Within r²SCAN on HSE06 geometries, a complex of a substitutional zinc dopant and a substitutional germanium dopant in diamond cubic elemental silicon (space group Fd-3m) (charge 0, spin 1, about Cs symmetry, nucleus: Si with 3 Si at 2.35 to 2.36 Å and 1 Ge at 2.40 Å, 2.4 Å from the atom with the most spin, mean of 2 alike) (remark: the ground state is unsure) is found to have a spin density integrated over the atom's Voronoi cell of 0.041 electrons. Within DD-PBE0 on HSE06 geometries, a silicon atom occupying a hafnium lattice site in ferroelectric orthorhombic hafnium(IV) oxide (charge -1, spin 1/2, about C1 symmetry, nucleus: Hf with 7 O at 2.10 to 2.25 Å, 3.28 Å from the atom with the most spin) (remark: the electron may be partly the host's own) is found to have a spin density integrated over the atom's Voronoi cell of 0.008 electrons. A complex of a native oxygen interstitial and a germanium atom occupying a silicon lattice site in quartz (silicon(IV) oxide) (space group P3221) (charge +1, spin 1/2, about C1 symmetry, nucleus: Si with 4 O at 1.60 to 1.63 Å, 4.71 Å from the atom with the most spin) was studied in DD-PBE0 on HSE06 geometries, where its spin density integrated over the atom's Voronoi cell equals 0.000 electrons. Within PBEsol on HSE06 geometries, a manganese atom occupying a silicon lattice site in 4H-carborundum (4H polytype, charge +1, spin 1, on the hexagonal site of Si, about C3v symmetry, nucleus: Mn with 4 C at 1.91 to 1.92 Å, part of the defect and with the most spin) (remark: may be spin-contaminated) is found to have a spin density integrated over the atom's Voronoi cell of 2.035 electrons. A titanium atom occupying a silicon lattice site in beta-trisilicon tetranitride (space group P63/m) (charge -2, spin 1, about Cs symmetry, nucleus: Si with 4 N at 1.63 to 1.76 Å, 3.0 Å from the atom with the most spin, mean of 2 alike) was studied in r²SCAN on HSE06 geometries, where its spin density integrated over the atom's Voronoi cell equals 0.017 electrons. A complex of a silicon monovacancy and a boron atom occupying a silicon lattice site in zinc-blende Si0.5Ge0.5 (space group F-43m) (an ordered alloy, charge 0, spin 1/2, about Cs symmetry, nucleus: Ge with 4 Si at 2.40 to 2.41 Å, 4.0 Å from the atom with the most spin, mean of 2 alike) was studied in PBEsol on HSE06 geometries, where its spin density integrated over the atom's Voronoi cell equals 0.030 electrons. A copper atom occupying a titanium lattice site in anatase titanium(IV) oxide (space group I41/amd) (charge -2, spin 1/2, about C2v symmetry, nucleus: Ti with 6 O at 1.86 to 2.01 Å, 3.71 Å from the atom with the most spin, mean of 2 alike) was studied in DD-PBE0 on HSE06 geometries, where its spin density integrated over the atom's Voronoi cell equals 0.013 electrons.